LC-ωPBE-D3(BJ)/SMD//B3LYP-D4 run on aqueous cleavage of the Si-O bond of Si(OH)-O at a corner of the cage Si4O6, whose other corners bear H (a cluster model of SiO2) by water (helped by H3PO4), 3 additional explicit water molecules, 1 M etchant, associative mechanism (remark: this method missed its lab check) finished: Gibbs free energy barrier at 25 °C (largest rise from the reactants or any preceding minimum) = 56.0 kJ mol⁻¹, lg(k/s⁻¹) per bond from Eyring theory at 25 °C and c(etchant) = 1 mol/L = 3.0
r2SCAN run on W (space group Im-3m), ordered alloy with Ir on 1 of 16 W sites, neutral W15Ir cell of symmetry Pm-3m, in tension along [100], other stresses relaxed finished: relative change in volume ΔV/V_0 under 15% tensile strain = 4.0 %
G0W0@ωB97X-D3(BJ)//ωB97X-D3(BJ) run on gaseous In(AsH3), name: (arsine)indium (remark: not checked against measurements) finished: binding energy of the occupied level numbered 7 from the HOMO, degenerate sets counted once = 13.7 eV, binding energy of the occupied level numbered 8 from the HOMO, degenerate sets counted once = 21.1 eV, binding energy of the occupied level numbered 9 from the HOMO, degenerate sets counted once = 23.6 eV
LDA on r²SCAN+rVV10 geometries run on a free-standing (011) film of 12 cation layers cut from polar orthorhombic (Pca21) ZrO2, polar axis c, bare (remark: not checked against measurements; includes the effect of the field from its faces' net charge; it may have no barrier to the lower form; only metastable) finished: slab energy in excess of the bulk crystal divided by the total area of both surfaces = 2.042 J/m2, excess energy over the monoclinic bulk crystal (space group P21/c) = 441.9 meV per cation
r²SCAN+rVV10//rev-vdW-DF2 run on Al(CH₃)₃_ad → Al(CH₃)₂_ad + CH₃_ad on Br-precovered Al₃Ta(110) (Al-term., 7.2 Br_ad/nm²), simulation cell of 1.4 nm² in the surface plane (remark: the same calculation in rev-vdW-DF2 missed its lab check on clean surfaces' barriers; the surface itself rearranges; the layer rearranges into a lower form than its reference; the layer has a lower arrangement that the search missed; counts from the reactant's rearranged layer; may include a further rebuilding of the surface) finished: barrier height from the adsorbed reactant to the transition state = 0.56 eV
HSE06 run on 4H-SiC, (Mg_Si–Be_Si) defect complex, 4H polytype, charge 0, spin 1, on the hexagonal site of Si and the hexagonal site of Si, about C1 symmetry, nucleus: Si with 4 C at 1.84 to 1.90 Å, 1.87 Å from the atom with the most spin (remark: may be spin-contaminated; the isotropic part lacks core polarization) finished: isotropic hyperfine constant a(²⁹Si) = 17.1 MHz, anisotropic HF interaction constant b for ²⁹Si (defined by A∥ = a + 2b) = -1.43 MHz
r2SCAN run on amorphous oxide of Ga and Zn in the atomic ratio 1:5, O atom (bonded to 4 Zn; to 5 Zn without the defect; 3.02 Å from the defect) at an O vacancy with one H 2.6 Å away (charge -1; as H on metal; the missing O was bonded to 1 Ga and 2 Zn; the metals nearest to the vacant site are Zn at 1.4 Å, Zn at 1.5 Å, Zn at 1.8 Å, Ga at 2.5 Å and Zn at 2.9 Å) (remark: such values missed their lab check; a learned potential made the glass; it may ionize in a larger cell; metals trap two of the electrons, and in HSE06 such forms are almost never as stable as charge +1; the sign means little, as η is near 1) finished: ¹⁷O quadrupole coupling C_Q (eQV_zz/h) = -2.82 MHz, quadrupole asymmetry parameter η = 0.93
r2SCAN run on ZrB₂ (space group P6/mmm), AlB₂ structure, under uniaxial tensile stress along [101̄0] finished: transverse strain along [1̄21̄0] at 1% tensile strain = 0.0 %, transverse strain along [1̄21̄0] at 2.5% tensile strain = -0.1 %, transverse strain along [1̄21̄0] at 5% tensile strain = -0.2 %, transverse strain along [1̄21̄0] at 7.5% tensile strain = -0.5 %, transverse strain along [1̄21̄0] at 8.8% tensile strain = -0.6 %, transverse strain along [1̄21̄0] at 10% tensile strain = -0.8 %
harmonic transition-state theory on r²SCAN+rVV10//rev-vdW-DF2 run on reaction IrCp(CO)2* + O* → Ir(CO)2* + cyclo[CH(O)CHCHCHCH]* on Ir(111) precovered with 7.4 O per nm², simulation cell of 1.61 nm² in the surface plane (remark: the same calculation in rev-vdW-DF2 missed its lab check on clean surfaces' barriers; the barrier may be far too high, as the path may not begin at the reactant's lowest pose; the barrier may be too low, as DFT didn't follow the whole path; a lower path may have been missed; DFT didn't follow the whole path; may be too fast, as any rise to the separated fragments isn't counted) finished: log10(k_f/s⁻¹) at 200 °C, per site at unit coverages = -16.2, log10(k_f/s⁻¹) at 300 °C, per site at unit coverages = -11.1, log10(k_f/s⁻¹) at 400 °C, per site at unit coverages = -7.5
r²SCAN+rVV10 run on SiH₃(NiPr₂)/GaAs(110) adsorption system with a bare substrate, adsorbed without dissociation, 0.74/nm² finished: net charge of the adsorbed species by Bader partitioning = 0.05 e, adsorption-induced vacuum level shift = -0.74 eV
r²SCAN on HSE06 geometries run on 2H-AlN, (Hᵢ–Ge_Al) defect complex, charge +1, spin 1/2, about Cs symmetry, nucleus: Al with 4 N at 1.88 to 1.96 Å and 1 H at 1.99 Å, 1.99 Å from the atom with the most spin, mean of 2 alike (remark: this charge is never the stable one; the isotropic part lacks core polarization) finished: ²⁷Al isotropic hyperfine coupling constant = -10.7 MHz, axial part b of the aluminum-27 hyperfine interaction (A∥ = A_iso + 2b) = 1.05 MHz
LAK on r²SCAN geometries run on amorphous In-Zn oxide (In:Zn = 1:2), O atom (bonded to 3 In and 1 Zn; 2.95 Å from the defect) at an O vacancy holding one H (charge -1; as H on metal; the missing O was bonded to 5 Zn; nearest metals Zn at 1.8 Å, Zn at 1.9 Å, Zn at 2.1 Å, Zn at 2.2 Å and Zn at 2.3 Å) (remark: such values missed their lab check; a learned potential made the glass; it may ionize in a larger cell; metals trap two of the electrons, and in HSE06 such forms are almost never as stable as charge +1) finished: ¹⁷O quadrupole coupling C_Q (eQV_zz/h) = 2.44 MHz
optB86b-vdW on r²SCAN geometries run on ZrSi₂ (space group Cmcm), Re in solid solution, chemical potentials bounded by the elemental phases or spontaneous vacancy formation, competing compounds not considered (remark: the same calculation in r2SCAN missed its lab check; this route is in doubt) finished: equilibrium activation energy Q for diffusion via Zr vacancies in the Zr-rich limit, measured from its lowest-energy site = 9.64 eV, activation energy for Zr-vacancy-mediated diffusion at equilibrium under Si-rich conditions, referenced to the most stable site = 5.62 eV
HSE06 ΔSCF on r²SCAN+rVV10 geometries run on H-covered Si(100)-p(2×1) with all dimers doubly occupied (one H per dimer Si), F atom (in C5HCuF6O2; bonded to C; one of 6 alike) of the adsorbed product of the step Si-H* + Cu(hfac)2 → Si-Cu(hfac)* + Hhfac, coverage = 0.85/nm2 (remark: not checked against measurements; the product may have lower forms) finished: F 1s core-electron binding energy shift (ΔCEBE) relative to F bound to H in an isolated HF molecule = -1.58 eV
r²SCAN+rVV10 run on hydroxylated α-cristobalite SiO₂(101) (single silanols, 4.9 OH/nm²), gain peak (mostly the O-H stretch of weakly hydrogen-bonded OH bonded to Si; the lower in wavenumber of 2 such) in the infrared difference spectrum (after less before, reacting groups only, field normal to the surface, 20 cm-1 line width) of the step O-H* + HfCp2Me2 → O-Hf(C5H5)2Me* + CH4, lateral cell size 1.6 nm² (remark: such values missed their lab check in r2SCAN+rVV10; the product may have lower forms) finished: wave number (harmonic) = 3635 cm-1
optB88-vdW//rev-vdW-DF2 run on reaction 2.362 W(s) + CH3CH2OH(g) → 0.02128 W17O47(s) + 2 WC(s) + 3 H2(g) (remark: not checked against measurements) finished: electronic reaction energy ΔE_r = -1.32 eV, Gibbs reaction energy at 200 °C, all gases at 1 bar each = -2.79 eV, Gibbs reaction energy at 300 °C, all gases at 1 bar each = -2.96 eV, Gibbs reaction energy at 400 °C, all gases at 1 bar each = -3.14 eV
r2SCAN run on amorphous In-Ga-Zn oxide (In:Ga:Zn = 1:3:6), O atom (bonded to 1 Ga and 3 Zn; 3.29 Å from the defect) at interstitial H (charge -1; as a hydroxyl; nearest metals Zn at 2.5 Å, Ga at 2.5 Å, Zn at 2.5 Å, Ga at 2.7 Å and Zn at 3.0 Å) (remark: such values missed their lab check; a learned potential made the glass; metals trap two of the electrons, and in HSE06 such forms are almost never as stable as charge +1; includes a lasting rearrangement of the glass) finished: ¹⁷O quadrupole coupling C_Q (eQV_zz/h) = 2.26 MHz, quadrupole asymmetry parameter η = 0.80
HSE06 run on F interstitial in amorphous In-Ga-O (In:Ga = 1:2), site where it relaxes to a fluoride ion in the -1 charge state, d(F–Ga) = 1.98 Å, d(F–In) = 2.17, 2.29 Å, E_F = E_C, μ_F = ½E(F₂) (remark: a learned potential made the glass; not checked against measurements; one site in one model; includes a lasting rearrangement of the glass) finished: E_f (q = -1) = -3.01 eV
DD-PBE0 run on chlorine substituting for oxygen in amorphous InGaZnO₄ generated with a cooling rate of 3 K/ps, O site with Ga–O = 1.84 Å and In–O = 2.06, 2.12 Å before defect formation (remark: a learned potential made the glass; not checked against measurements; one site in one model) finished: Fermi level, counted upwards from the conduction band minimum, at which the ion takes two electrons and parts into a neutral O vacancy and a distant ion (charge +1) = -0.11 eV
harmonic transition-state theory on r²SCAN+rVV10//rev-vdW-DF2 run on elementary step CH₃N(CH)CH₂* → CH₃N(CH)CH* + H* at the Al/Ru-terminated (110) surface of RuAl (remark: the same calculation in rev-vdW-DF2 missed its lab check on barriers; the slab's lower magnetic state isn't used) finished: lg(k_fwd/s⁻¹) at 200 °C = 12.8, lg(k_fwd/s⁻¹) at 300 °C = 12.7, lg(k_fwd/s⁻¹) at 400 °C = 12.7, log₁₀(k_−1/s⁻¹), reverse step, per site with θ = 1 for each reacting adsorbate, T = 300 °C = 6.3
r2SCAN run on amorphous 1:1:2 indium-gallium-zinc oxide, metal with a share of the trapped electrons at an O vacancy holding one H (charge -1; with two electrons trapped on metals) (remark: such values missed their lab check; a learned potential made the glass; most sites may ionize in a larger cell; some sites include a lasting rearrangement of the glass; most sites are probably less stable than at charge +1) finished: zinc-67 quadrupolar coupling magnitude C_Q averaged across 14 sites where the atom is zinc = 22.8 MHz, min abs(C_Q) of ⁶⁷Zn over 14 sites where the atom is Zn = 11.5 MHz, maximum magnitude of the ⁶⁷Zn quadrupolar coupling constant C_Q over 14 sites where that atom is Zn = 42.7 MHz, standard deviation (1σ) of the magnitude of the ⁶⁷Zn quadrupolar coupling constant C_Q over 14 Zn sites = 9.1 MHz
rev-vdW-DF2 run on reaction Ru(cymene)(tmm)* + O* → Ru(cyclo[C(C(CH3)2)CHCHC(CH3)CHCH])(tmm)* + OH* on Ru(0001) precovered with 5.0 O per nm², 1.59 nm² cell, cymene: p-cymene, tmm: trimethylenemethane (remark: this method missed its lab check on clean surfaces' barriers; the clean surface's cell may differ in width; the clean surface's value is doubtful) finished: E_TS(covered) − E_TS(clean), both relative to the gas phase = 0.93 eV
r²SCAN on r²SCAN+rVV10 geometries run on amorphous SiOCN with 11% H (modelled as Si40O40N18C10H14), reaction Si-O + HBr → Si-Br + H-O of one molecule with one Si-O bond, at one 1.61 Å bond picked as typical, with the attacked Si bonded to 2 O, 1 N and 1 C, and the leaving O to 2 Si at an angle of 152° to the bond (remark: the same calculation in r2SCAN+rVV10 missed its lab check on reaction energies; the glass is a bond-switching model; the attacked bond doesn't fully break) finished: net reaction energy E_rxn (reference: molecule in vacuum and empty glass matrix, negative values favorable) = 1.81 eV
HSE06 on r²SCAN geometries run on Ga₂O₃ with an amorphous structure, O atom (bonded to 3 Ga; 3.19 Å from the defect) at interstitial H (charge -1; as a hydroxyl; nearest metals Ga at 2.4 Å, Ga at 2.4 Å, Ga at 2.9 Å, Ga at 3.3 Å and Ga at 3.4 Å) (remark: such values missed their lab check; a learned potential made the glass; metals trap two of the electrons; includes a lasting rearrangement of the glass) finished: ¹⁷O quadrupole coupling C_Q (eQV_zz/h) = 4.43 MHz